First-principles data

## CaTiO3 in the perovskite structure with 1 Y and 1 Al substituting for Ca and Ti, respectively, per 8 f.u., one quasi-random cell, stress-free, space group P1, pseudocubic axes a ≤ b ≤ c
GGA-PBEsol results
remark: not checked against measurements; the perovskite cell's tilts and polarity may come from its cation order
mean angle subtended at a shared anion by adjacent octahedral cations: 153.3 °
greatest deviation of any interaxial angle from 90°: 1.2 °